## a-InGaZnO4 (cooling rate 270 K/ps), O atom (bonded to 2 In, 1 Ga and 1 Zn at 1.96 to 2.23 Å), no defects, quench #7
HSE06 on r2SCAN geometries results
remark: such values missed their lab check; a learned potential made the glass
¹⁷O QCC (C_Q): -4.29 MHz

## single gas-phase pair of neutral Na and Tc atoms, lowest electronic state found, relative to the separated-atom limit
scalar-relativistic Hartree-Fock results
remark: not checked against measurements
energy relative to the separated atoms at R = 0.5 Å: 948.1 eV
energy relative to the separated atoms at R = 0.6 Å: 519.9 eV
energy relative to the separated atoms at R = 0.7 Å: 305.9 eV
energy relative to the separated atoms at R = 0.8 Å: 194.9 eV
energy relative to the separated atoms at R = 0.9 Å: 129.8 eV
energy relative to the separated atoms at R = 1 Å: 87.55 eV

## H in-diffusion at Si-terminated CoSi2(111), θ_H = 10.1 nm⁻² (5 atoms/cell), least-bound atom, IS: lowest subsurface minimum at depth ≤ 2.58 Å, FS: lowest minimum at depth 2.58–5.16 Å, rest of the adlayer still adsorbed
RPBE on rescaled rev-vdW-DF2 geometries results
remark: not checked against measurements; the thin clean slab is slightly more stable with its upper planes slid
Ea (overall, without ZPE): 0.21 eV

## thermal ALD of Rh on Rh(211) from [RhCl(PF3)2]2, then O2, doses: 10 Pa for 2 s then 100 Pa for 10 s, with 5 s purges
a mean-field microkinetic model on optB88-vdW//rev-vdW-DF2 (worse than guessing on published processes) results
remark: this model missed its lab check; every site acts as a step edge in the model; saturation is unsure, as dense layers rebuild the surface; no growth of Rh, with solid RhO2 favoured; that may be false, as this functional puts deposition too far uphill
net number of Rh atoms deposited per unit area per cycle at 100 °C: 0.00 atoms/nm²
net number of Rh atoms deposited per unit area per cycle at 200 °C: 0.00 atoms/nm²
net number of Rh atoms deposited per unit area per cycle at 300 °C: 0.00 atoms/nm²

## single gas-phase pair of neutral Na and As atoms, lowest electronic state found, relative to the separated-atom limit
scalar-relativistic PBE0 results
remark: not checked against measurements
energy relative to the separated atoms at R = 1.1 Å: 38.19 eV
energy relative to the separated atoms at R = 1.2 Å: 25.80 eV
energy relative to the separated atoms at R = 1.3 Å: 17.95 eV
energy relative to the separated atoms at R = 1.4 Å: 12.78 eV
energy relative to the separated atoms at R = 1.5 Å: 9.242 eV
energy relative to the separated atoms at R = 1.6 Å: 6.773 eV

## an adatom of S on free-standing monolayer 1T-PtS2
rev-vdW-DF2 results
remark: depends on the cell's size; not checked against measurements
E_f (q = 0) vs. α-S: 0.56 eV
energy of formation when neutral, platinum-rich environment: 1.06 eV
energy of formation when neutral, sulfur-rich environment: 0.56 eV

## (-111)-oriented monoclinic ZrO2 after surface hydroxylation (4.5 × 10¹⁴ OH/cm² in bridging sites), C atom (bonded to 3 H and C; one of 2 alike) of intact adsorbed iPrOH, coverage 0.75 × 10¹⁴ cm⁻²
r2SCAN ΔSCF on r2SCAN+rVV10 geometries results
remark: not checked against measurements; a bond of the surface opens
core-level C 1s binding-energy shift (relative to C bonded to 3 H and C in gaseous iPrOH): -0.89 eV
initial-state part of the C 1s shift (relative to C bonded to 3 H and C in gaseous iPrOH): 0.34 eV
final-state (screening) part of the C 1s shift (relative to C bonded to 3 H and C in gaseous iPrOH): -1.23 eV

## 2L H-MoTe2 (parallel, AbA BcB), stacking listed bottom to top, anions in uppercase, symmetric dual-gate doping, electronic temperature 300 K, fixed atomic positions
r2SCAN+rVV10 results
remark: not checked against measurements; rough if the carriers fill a light pocket
Fermi-level offset EF − Ev at a p-type sheet carrier concentration of 3×10¹³ cm⁻²: -1 meV
Fermi-level offset EF − Ev at a p-type sheet carrier concentration of 1×10¹³ cm⁻²: 28 meV
Fermi-level offset EF − Ev at a p-type sheet carrier concentration of 0.3×10¹³ cm⁻²: 57 meV
EF − EC at n = 0.3×10¹³ cm⁻²: -54 meV
EF − EC at n = 1×10¹³ cm⁻²: -26 meV
EF − EC at n = 3×10¹³ cm⁻²: 0 meV

## SnCl4 adsorbed on the amorphous SiO2 surface carrying 4.1 OH per square nanometre, adsorbed as the whole molecule, 0.69 per square nanometre
r2SCAN+rVV10 results
remark: this method missed its lab check; one small patch, and a learned potential made the glass; the surface is metastable, as it has a lower form
adsorption energy, defined as E(adsorbate/surface) − E(surface) − E(free adsorbate): -0.70 eV

## AlHCl2 on the (111) surface of nickel
RPBE//rev-vdW-DF2 results
remark: the same calculation in rev-vdW-DF2 missed its lab check on binding energies; some starts fell apart, so it may be short-lived
adsorption free energy in the harmonic approximation at 200 °C and 10 Pa: 0.58 eV
adsorption free energy in the harmonic approximation at 300 °C and 10 Pa: 0.83 eV
adsorption free energy in the harmonic approximation at 400 °C and 10 Pa: 1.07 eV

## an isolated pair of neutral K and Br atoms, lowest electronic state found, relative to the separate atoms
scalar-relativistic r2SCAN results
remark: not checked against measurements
energy relative to the separated atoms at R = 1.1 Å: 85.52 eV
energy relative to the separated atoms at R = 1.2 Å: 58.21 eV
energy relative to the separated atoms at R = 1.3 Å: 40.47 eV
energy relative to the separated atoms at R = 1.4 Å: 28.64 eV
energy relative to the separated atoms at R = 1.5 Å: 20.28 eV
energy relative to the separated atoms at R = 1.6 Å: 13.74 eV

## interstitial O in amorphous In-Ga-Zn oxide (In:Ga:Zn = 3:1:1), at a site where it rests at charge 0 as a peroxide ion, with O bonded to In at 2.11 Å, In at 2.11 Å, and O bonded to Zn at 2.06 Å, In at 2.15 Å
HSE06 (relaxed in HSE06) results
remark: a learned potential made the glass; not checked against measurements, and a related check on crystals missed; one site in one model; a lower form of another sort isn't counted
(0/1-) acceptor level below the conduction band: 0.22 eV
(1-/2-) double acceptor level below the conduction band: 1.43 eV
(0/1-) acceptor level above the valence band: 2.10 eV
(1-/2-) double acceptor level above the valence band: 0.88 eV